First-principles data

the gas-phase reaction Cd(OiPr)2 → Cd(OH)(OiPr) + propene was studied in transition-state theory on r2SCAN-D4//PBE0-D3(BJ) (remark: not checked against measurements), where its log10 k_uni (s⁻¹) in the high-pressure limit at 200 °C equals -11.2, its log10 k_uni (s⁻¹) in the high-pressure limit at 300 °C equals -6.8 and its log10 k_uni (s⁻¹) in the high-pressure limit at 400 °C equals -3.6. Within transition-state theory on CCSD(T)//PBE0-D3(BJ), the gas-phase reaction BiH2(OMe) → BiH3 + HCHO (remark: not checked against measurements) is found to have a log10 k_uni (s⁻¹) in the high-pressure limit at 200 °C of -11.1, a log10 k_uni (s⁻¹) in the high-pressure limit at 300 °C of -6.8 and a log10 k_uni (s⁻¹) in the high-pressure limit at 400 °C of -3.8. Within transition-state theory on ωB97M(2)//PBE0-D3(BJ), the gas-phase reaction Sn(NHtBu)4 → Sn(NH2)(NHtBu)3 + Me2C=CH2 (remark: not checked against measurements) is found to have a log10 k_uni (s⁻¹) in the high-pressure limit at 200 °C of -17.0, a log10 k_uni (s⁻¹) in the high-pressure limit at 300 °C of -11.8 and a log10 k_uni (s⁻¹) in the high-pressure limit at 400 °C of -8.1. the gas-phase reaction HfCpEt3 → HfCpHEt2 + C2H4 was studied in transition-state theory on r2SCAN-D4//ωB97M-V (remark: not checked against measurements; the saddle lies below the separated products), where its log10 k_uni (s⁻¹) in the high-pressure limit at 200 °C equals -0.6, its log10 k_uni (s⁻¹) in the high-pressure limit at 300 °C equals 1.6 and its log10 k_uni (s⁻¹) in the high-pressure limit at 400 °C equals 3.2. Within transition-state theory on CCSD(T)//PBE0-D3(BJ), the gas-phase reaction InCl2(NEtMe) → InHCl2 + MeN=CHMe (remark: not checked against measurements) is found to have a log10 k_uni (s⁻¹) in the high-pressure limit at 200 °C of -3.7, a log10 k_uni (s⁻¹) in the high-pressure limit at 300 °C of -0.7 and a log10 k_uni (s⁻¹) in the high-pressure limit at 400 °C of 1.4. the gas-phase reaction Pb(OiPr)4 → PbH(OiPr)3 + Me2CO was studied in transition-state theory on ωB97M-V//PBE0-D3(BJ) (remark: not checked against measurements), where its log10 k_uni (s⁻¹) in the high-pressure limit at 200 °C equals -5.6, its log10 k_uni (s⁻¹) in the high-pressure limit at 300 °C equals -2.0 and its log10 k_uni (s⁻¹) in the high-pressure limit at 400 °C equals 0.5. Within transition-state theory on ωB97M(2)//PBE0-D3(BJ), the gas-phase reaction ZrCl3(NHiPr) → ZrCl3(NH2) + propene (remark: not checked against measurements) is found to have a log10 k_uni (s⁻¹) in the high-pressure limit at 200 °C of -17.8, a log10 k_uni (s⁻¹) in the high-pressure limit at 300 °C of -12.2 and a log10 k_uni (s⁻¹) in the high-pressure limit at 400 °C of -8.3. Within transition-state theory on ωB97M(2)//PBE0-D3(BJ), the gas-phase reaction AsH2(NHtBu) → AsH + tBuNH2 (remark: not checked against measurements; the products need a change of spin) is found to have a log10 k_uni (s⁻¹) in the high-pressure limit at 200 °C of -7.5, a log10 k_uni (s⁻¹) in the high-pressure limit at 300 °C of -3.8 and a log10 k_uni (s⁻¹) in the high-pressure limit at 400 °C of -1.3. the gas-phase reaction Si(NHMe)(OMe)3 → SiH(OMe)3 + HN=CH2 was studied in transition-state theory on ωB97M(2)//PBE0-D3(BJ) (remark: not checked against measurements), where its log10 k_uni (s⁻¹) in the high-pressure limit at 200 °C equals -25.1, its log10 k_uni (s⁻¹) in the high-pressure limit at 300 °C equals -18.6 and its log10 k_uni (s⁻¹) in the high-pressure limit at 400 °C equals -13.9. Within transition-state theory on r2SCAN-D4//PBE0-D3(BJ), the gas-phase reaction SnH3(OEt) → SnH2 + EtOH (remark: not checked against measurements) is found to have a log10 k_uni (s⁻¹) in the high-pressure limit at 200 °C of -6.0, a log10 k_uni (s⁻¹) in the high-pressure limit at 300 °C of -2.6 and a log10 k_uni (s⁻¹) in the high-pressure limit at 400 °C of -0.2. the gas-phase reaction BiH2(NiPr2) → BiH2(NHiPr) + propene was studied in transition-state theory on r2SCAN-D4//PBE0-D3(BJ) (remark: not checked against measurements), where its log10 k_uni (s⁻¹) in the high-pressure limit at 200 °C equals -12.2, its log10 k_uni (s⁻¹) in the high-pressure limit at 300 °C equals -7.6 and its log10 k_uni (s⁻¹) in the high-pressure limit at 400 °C equals -4.4. the gas-phase reaction GaH2(OtBu) → GaH + tBuOH was studied in transition-state theory on CCSD(T)//PBE0-D3(BJ) (remark: not checked against measurements), where its log10 k_uni (s⁻¹) in the high-pressure limit at 200 °C equals -11.8, its log10 k_uni (s⁻¹) in the high-pressure limit at 300 °C equals -7.4 and its log10 k_uni (s⁻¹) in the high-pressure limit at 400 °C equals -4.2.